Calculated properties

MgCu2TiS4 (space group I-4, tetragonal) by r²SCAN (remark: doubtful) -> reciprocal of the direction-averaged inverse hole effective mass 1.314 m_e
BaSr3Sn2O8 (space group Cm, monoclinic) by r²SCAN (remark: doubtful) -> reciprocal of the direction-averaged inverse hole effective mass 5.104 m_e
AsSeCl (space group C2/m), sheet, 2 layers by rVV10 -> reciprocal of the direction-averaged inverse hole effective mass 0.660 m_e
In2TeS4 (space group C2/m, monoclinic) by r²SCAN+D3(BJ) -> reciprocal of the direction-averaged inverse hole effective mass 0.721 m_e
CsHgTlCl6 (space group P312, trigonal) by r²SCAN+rVV10 (remark: doubtful) -> reciprocal of the direction-averaged inverse hole effective mass 4.548 m_e
Ga2SeS (space group R3m, rhombohedral), two-dimensional crystal, 2L by r²SCAN+D3(BJ) -> reciprocal of the direction-averaged inverse hole effective mass 3.596 m_e
CoI3 (space group R-3, rhombohedral), two-dimensional crystal, 2L by r²SCAN+rVV10 -> reciprocal of the direction-averaged inverse hole effective mass 0.668 m_e
W2S3Te (space group P2/m, monoclinic) by r²SCAN+D3(BJ) -> reciprocal of the direction-averaged inverse hole effective mass 0.795 m_e